## Ba2Sb3 (space group Immm, no. 71), Mössbauer hyperfine parameters of 121Sb
r2SCAN+rVV10 results
mean isomer shift against InSb: -1.31 mm/s

## Al2Sr5Sb6 (space group Pbam, no. 55), Mössbauer hyperfine parameters of 121Sb
r2SCAN+rVV10 results
mean isomer shift against InSb: 0.88 mm/s

## K2Sb2Te3Se (space group P1, no. 1), Mössbauer hyperfine parameters of 121Sb
r2SCAN+rVV10 results
mean isomer shift against InSb: -4.63 mm/s

## SbS (space group P-3m1, no. 164), Mössbauer hyperfine parameters of 121Sb
r2SCAN+rVV10 results
mean isomer shift against InSb: -6.19 mm/s

## Bi3Sb2 (space group Cm, no. 8), Mössbauer hyperfine parameters of 121Sb
r2SCAN+rVV10 results
mean isomer shift against InSb: -2.08 mm/s

## SrIr2Sb2 (space group P21/m), 121Sb Mössbauer spectrum
r2SCAN results
mean isomer shift against InSb: 1.91 mm/s

## Pd4Sr2Sb3As (space group P-4m2, no. 115), Mössbauer hyperfine parameters of 121Sb
r2SCAN results
mean isomer shift against InSb: 0.78 mm/s

## Pd4Zr2HfSb4 (space group I-42m, no. 121), Mössbauer hyperfine parameters of 121Sb
r2SCAN results
mean isomer shift against InSb: 1.73 mm/s

## RbFrSb3 (space group Fmmm, no. 69), Mössbauer hyperfine parameters of 121Sb
r2SCAN+rVV10 results
mean isomer shift against InSb: -1.07 mm/s

## Sc5Sb4S (space group I4/mmm, no. 139), Mössbauer hyperfine parameters of 121Sb
r2SCAN results
mean isomer shift against InSb: 1.32 mm/s

## Ba2Sr4Sb3O2 (space group I4/mmm), 121Sb Mössbauer spectrum
r2SCAN+rVV10 results
mean isomer shift against InSb: 1.10 mm/s

## Ca3Sr2Sb4 (space group P2_1/c, no. 14), Mössbauer hyperfine parameters of 121Sb
r2SCAN+rVV10 results
mean isomer shift against InSb: 1.11 mm/s

## LaSbS2Br2 (space group P21/c), 121Sb Mössbauer spectrum
r2SCAN+rVV10 results
mean isomer shift against InSb: -4.89 mm/s

## Pr9Sb5O5 (space group P4/n, no. 85), Mössbauer hyperfine parameters of 121Sb
r2SCAN+rVV10 results
mean isomer shift against InSb: 1.41 mm/s

## CoNdSb3 (space group Pbcm, no. 57), Mössbauer hyperfine parameters of 121Sb
r2SCAN results
mean isomer shift against InSb: -0.08 mm/s

## Rh5Ta4Sb5 (space group I-4, no. 82), Mössbauer hyperfine parameters of 121Sb
r2SCAN results
mean isomer shift against InSb: 2.24 mm/s